| formula | symmetry | system | functional | remark | result |
|---|---|---|---|---|---|
| D019 Ni3In | - | at 16 GPa | BEEF-vdW | - | DOS near EF (about ±0.2 eV) 1.077 states/eV per atom; electron spin polarization in an energy window around EF -37.25 %; maximum local spin moment 0.151 Bohr magnetons |
| Cu2ZnGeTe4 | Ama2, no. 40 | - | PBE0 | doubtful: it includes the strain energy of another functional's geometry | ΔE vs. I-42m order 3.837 meV/atom |
| USi3 | Pm-3m | - | DFT (LDA) | - | DOS near EF (about ±0.2 eV) 0.793 states/eV per atom; mean carrier speed at the Fermi energy 4.259 10⁵ m/s |
| LaAu4Al3 | P4/mmm, no. 123 | - | PET-OMAD-S (machine-learned potential) | - | bulk modulus B0 99 GPa |
| CoNi3Cu4 | P4mm | - | OFR2 | - | net magnetization 0.4 μ_B/atom |
| CuIF6 | P3m1, no. 156 | - | DFT-r2SCAN | - | mass density 3.517 g/cc; mean NN distance 1.961 Å; length of lattice vector a 5.679 Å; unit-cell parameter c 15.44 Å |
| Co3Pt2PdNi2 | Pmmm | +2.4% uniaxial strain along [001], other dimensions held | DFT-PBEsol | - | DOS near EF (about ±0.2 eV) 1.222 states/eV per atom; electron spin polarization in an energy window around EF -68.89 %; maximum local spin moment 1.864 Bohr magnetons; energy difference ΔE with respect to the unstrained lattice 7.010 meV/atom; uniaxial stress (tension positive) 7.556 GPa |
| LiTiZr2O6 | I4/m, no. 87 | - | SevenNet-0 (machine-learned potential) | - | formation energy per atom -2.7 eV/atom |
| MoRuGe | P-6m2, no. 187 | - | DFT-PBEsol | without LO-TO splitting | highest Γ-point phonon frequency 295 1/cm |
| ordered Mg0.125Hg0.875S0.625Se0.375 | P3m1, no. 156 | - | TASK | - | calculated minimum direct band gap 0.150 eV |
| Ag3Ru4 | R-3m | +2% biaxial strain in the (0001) plane | PET-MAD-S 1.6 (machine-learned potential) | - | mean atomic volume 15 Å^3/atom |
| Co2Fe5Pd3 | P2/m, no. 10 | - | SevenNet-l3i5 (machine-learned potential) | - | lowest zone-center optical phonon frequency (negative if imaginary) -25.66 1/cm |